According to PBEsol+U, Rh2SrO6 in P-31m has a static εr of 26.

At the r2SCAN+U level, CaCo2O4 in Pnma shows a static εr of 10.

According to r2SCAN and r2SCAN+rVV10, Mg2CaSbAs in P3m1 has a static εr of 14.

At the DFT-r2SCAN level, β-lithium orthotantalate shows a static εr of 17.

According to PBEsol+U, WCuO3F2 in P21/m has a static εr of 14.

According to r2SCAN+U and HSE06, Mo2TaO8 in Cm has a static εr of 13.

At the DFT-r2SCAN level, Lu3CuO6 in P-1 shows a static εr of 16.

At the r2SCAN+U and HSE06 level, ZnNiO2 in R-3m shows a static εr of 17.

At the r2SCAN+U and HSE06 level, potassium chromite (KCrO2) in R-3m shows a static εr of 9.

At the r2SCAN and r2SCAN+rVV10 level, Ba2SiSe5 in Cm shows a static εr of 13.

According to r2SCAN and r2SCAN+rVV10, SiH in P-3m1 has a static εr of 6.

At the r2SCAN and r2SCAN+rVV10 level, AsSF in P21/m shows a static εr of 6.

At the DFT-r2SCAN level, Zn2Cu2Ca3P4 in P-3m1 shows a static εr of 18.

At the DFT-r2SCAN level, AlLu3O6 in Cmc21 shows a static εr of 13.

According to DFT-r2SCAN, Ga2Sr3S6 in C2/c has a static εr of 12.

At the DFT-r2SCAN level, ZnTa2O6 in Imm2 shows a static εr of 87. In the lab, ZnTa2O6 (Pbcn) shows a static permittivity of 38 (ceramic, at microwave frequency).

According to DFT-r2SCAN, alluaudite-type Na3In2P3O12 has a static εr of 10.

According to DFT-r2SCAN, Sc4SeS5 in C2/m has a static εr of 19.

According to r2SCAN+rVV10 and PBEsol+U, CrAlS3 in Cmc21 has a static εr of 10.

According to r2SCAN+U and HSE06, barium cobalt niobate (Ba3CoNb2O9) in P-3m1 has a static εr of 38. In experiments on Ba3CoNb2O9 (P-3m1), the static permittivity is 32 (perovskite, ceramic, at microwave frequencies).

At the r2SCAN and r2SCAN+rVV10 level, GeAsSe in C2/m shows a static εr of 12.

At the DFT-r2SCAN level, Mg2BN2Br in C2/c shows a static εr of 9.

At the r2SCAN+U and HSE06 level, TiCr2MnO6 in R3 shows a static εr of 15.

According to DFT-r2SCAN, V3AlO9 in C2/c has a static εr of 9.